Relaxed structures from a DFT study of the aqueous oxidation of the Ge-H bond of Ge(SiH3)3-H (a cluster model of SiGe) by ClO⁻; 3 further explicit waters, one-step oxidation

They can include metastable forms and fragments. Learned potentials proposed many of the starting structures.

The reactants' complex (1 Cl, 1 Ge, 16 H, 4 O and 3 Si atoms, charge -1, singlet), relaxed in B3LYP-D4 in a continuum of water:
25
pbc="F F F"
Si 1.768 0.198 -1.42
Ge 0.022 1.809 -1.137
Si 0.032 2.708 1.072
Si -2.099 0.869 -1.69
H 0.327 2.967 -2.13
O -0.887 -0.366 0.904
Cl -2.155 -0.321 2.035
O 1.436 -3.402 0.93
O -1.041 -2.737 -0.211
O 1.285 -0.944 2.254
H 2.791 0.322 -0.347
H 1.234 -1.186 -1.396
H 2.453 0.402 -2.726
H 0.523 4.116 1.041
H -1.331 2.733 1.658
H 0.937 1.952 1.972
H -3.101 1.098 -0.621
H -1.999 -0.584 -1.975
H -2.628 1.514 -2.928
H 1.522 -2.557 1.428
H -1.046 -2.594 -1.169
H 0.588 -3.277 0.447
H -1.016 -1.808 0.186
H 0.452 -0.666 1.752
H 1.932 -0.247 2.07

The products' complex (1 Cl, 1 Ge, 16 H, 4 O and 3 Si atoms, charge -1, singlet), relaxed in B3LYP-D4 in a continuum of water:
25
pbc="F F F"
Si -0.304 -1.981 -2.47
Ge 0.802 -0.393 -1.049
Si 0.858 1.824 -1.975
Si 2.916 -1.143 -0.208
H -1.126 0.032 0.338
O -0.199 -0.278 0.499
Cl -2.622 1.24 3.478
O -0.867 -1.414 2.95
O -2.772 0.631 0.4
O 0.243 1.914 2.179
H -0.406 -3.293 -1.78
H 0.466 -2.151 -3.73
H -1.671 -1.499 -2.797
H 1.562 1.809 -3.284
H 1.567 2.747 -1.052
H -0.531 2.312 -2.177
H 2.751 -2.45 0.478
H 3.874 -1.296 -1.331
H 3.451 -0.15 0.759
H -1.433 -0.655 3.211
H -0.528 -1.139 2.069
H -2.831 1.474 -0.075
H -2.809 0.878 1.357
H 0.218 1.154 1.555
H -0.609 1.826 2.656
